Calculated properties

Calculations on ScMgAu2 (space group P4/mmm) with DFT (LDA) (remark: doubtful) yield a ⟨v$_F$⟩ of 6.391 10⁵ m/s.
Calculations on Sn2CuIn (space group P4/mmm) with DFT (LDA) (remark: doubtful) yield a ⟨v$_F$⟩ of 10.42 10⁵ m/s.
With TPSS, we obtain for orthorhombic PdNb$_3$ (space group Cmmm) a ⟨v$_F$⟩ of 4.491 10⁵ m/s and a ΔE relative to Pm-3n of -19.99 meV atom⁻¹.
Calculations on cubic GaAuYHg (space group F-43m) with DFT-HSE06 (remark: doubtful) yield a ⟨v$_F$⟩ of 9.730 10⁵ m/s.
Calculations on hexagonal ZrWGe$_2$ (space group P-6m2) with optB88-vdW yield a ⟨v$_F$⟩ of 3.677 10⁵ m/s.
Calculations on tetragonal AlPtCoTi (space group I-4m2) with DFT-r2SCAN yield a ⟨v$_F$⟩ of 2.882 10⁵ m/s.
Calculations on SrLiCu2 (space group R-3m) with WC yield a ⟨v$_F$⟩ of 5.886 10⁵ m/s.
Calculations on tetragonal InCuNi$_2$ (space group P4/mmm) with DFT-r2SCAN (remark: doubtful) yield a ⟨v$_F$⟩ of 4.122 10⁵ m/s.
Calculations on Pd2AgSn (space group P4/mmm) with DFT (LDA) (remark: doubtful) yield a ⟨v$_F$⟩ of 6.668 10⁵ m/s.
Calculations on BaLa (space group P-6m2) with GAM (remark: doubtful) yield a ⟨v$_F$⟩ of 1.191 10⁵ m/s.
With PBEsol+SOC, we obtain for Hf3Sn (space group Pm-3m) a ⟨v$_F$⟩ of 2.965 10⁵ m/s.
Calculations on orthorhombic CuSe (space group Pmmn) with OFR2 (remark: doubtful) yield a ⟨v$_F$⟩ of 4.910 10⁵ m/s.